Simulation summary

Tl6SCl4 (P4/mnc), (100) surface, ending in half a plane of Tl2S over Tl, from the bulk band edges
functional: HSE06 hybrid DFT
E_vac − E_VBM: 4.92 eV

Rb3BAs2 (C2/c, monoclinic), neutral missing As atom, As-rich regime
functional: r²SCAN+rVV10
defect formation energy without geometry optimisation: 3.95 eV
ΔM_net: 1 μ_B

bixbyite In2O3, F–vacancy pair moving on the O sublattice, triply positive
functional: r2SCAN meta-GGA
remark: The guest and the vacancy have formal charges of one sign, so they may repel, and be kept together only by the definition
E_mig for 3D diffusion: 1.07 eV
maximum saddle-point energy of jumps in which the solute moves: 0.88 eV

monoclinic HfO2 (P21/c), Lu on Hf's site next to Si on Hf's site
functional: PBE0
remark: some electrons of Lu_Hf–Si_Hf(-2) may be the host's own
(-/2-) double acceptor level above the valence band: 5.39 eV

(110)-oriented RbNa7Co2O6 surface (C2/m, monoclinic), outermost layer a half layer of Rb, subsurface Na
functional: r²SCAN+U
depth of empty surface states below the conduction band minimum: 0.30 eV
mean in-plane tensile surface stress: 0.2 N/m

Zn2Sn2AsP3 (C2), As vacancy, in the growth that favours it most
functional: r²SCAN with HSE06 band edges
formation energy (charge +1, Fermi level at VBM): 0.68 eV
formation energy (charge 0, Fermi level at VBM): 1.27 eV
formation energy (charge -1, Fermi level at VBM): 2.16 eV

(114)-oriented Nd4PdO7 surface (P-1, triclinic), outermost layer O, subsurface Nd4PdO5
functional: r2SCAN meta-GGA
surface energy σ: 1.39 J/m²

Zn0.625Cd0.375S (P6_3mc, hexagonal), random-alloy phase
functional: r²SCAN+rVV10
ΔH_mix: 15.3 meV per atom
interaction parameter of mixing Ω_mix: 0.131 eV per shared site
mass per unit volume: 4.48 g cm⁻³
unit-cell volume increase over the Vegard value: -0.2 %